Computed values

With PET-OMat-S (machine-learned potential), we obtain for CaPd2InGa (P4/nmm) a polycrystalline shear modulus in the Voigt-Reuss-Hill approximation of 17.08 GPa, an aggregate Young's modulus Y (VRH) of 47.63 GPa, a C11 of 90.39 GPa, a C12 of 55.57 GPa, a C13 of 72.76 GPa and a C33 of 111.7 GPa.
With WC, we obtain for a Sb_{i}[0] center in Au5SiSb (#123) (28-atom supercell, elemental reference states) (remark: doubtful: it includes the strain energy of another functional's geometry) a defect formation enthalpy ΔH_f of 1.8 eV.